{"formula": "the gas-phase dissociative electron attachment e⁻ + GaMe2(OSiMe3) → GaMe(OSiMe3) + CH3⁻", "xc": "PBE0-D3(BJ)//ωB97X-D3(BJ)", "remark": "not checked against measurements", "thermodynamic threshold energy at 0 K [eV]": 3.15}
{"formula": "the gas-phase dissociative ionization e⁻ + GeMeI → GeMe⁺ + I + 2 e⁻", "xc": "r2SCAN-D4//ωB97X-D3(BJ)", "remark": "not checked against measurements", "thermodynamic threshold energy at 0 K [eV]": 10.06}
{"formula": "the gas-phase dissociative electron attachment e⁻ + RuI(CO)3 → RuI(CO)2⁻ + CO", "xc": "B2GP-PLYP-D3(BJ)//ωB97X-D3(BJ)", "remark": "not checked against measurements", "thermodynamic threshold energy at 0 K [eV]": -1.78}
{"formula": "electron-impact fragmentation of NiOI gas into the cation NiI⁺ and the atomic anion O⁻", "xc": "PBE0-D3(BJ)//ωB97X-D3(BJ)", "remark": "not checked against measurements; a ground state's spin is unsure", "thermodynamic threshold energy at 0 K [eV]": 10.28}
{"formula": "gas-phase dissociative electron attachment e⁻ + B(vinyl)3 → B(vinyl)2 + C2H3⁻", "xc": "r2SCAN-D4//ωB97X-D3(BJ)", "remark": "not checked against measurements", "thermodynamic threshold energy at 0 K [eV]": 3.58}
{"formula": "dissociative electron ionisation of an isolated SiHCl2Br molecule giving neutral SiHCl2, Br⁺ and 2 outgoing electrons", "xc": "B2GP-PLYP-D3(BJ)//ωB97X-D3(BJ)", "remark": "not checked against measurements", "thermodynamic threshold energy at 0 K [eV]": 15.59}
{"formula": "gas-phase ion-pair formation e⁻ + BaMe2 → BaMe⁺ + CH3⁻ + e⁻", "xc": "ωB97M-V//ωB97X-D3(BJ)", "remark": "not checked against measurements", "thermodynamic threshold energy at 0 K [eV]": 6.64}
{"formula": "the gas-phase dissociative ionization e⁻ + SnHI2 → SnHI + I⁺ + 2 e⁻", "xc": "ωB97M-V//ωB97X-D3(BJ)", "remark": "not checked against measurements", "thermodynamic threshold energy at 0 K [eV]": 11.62}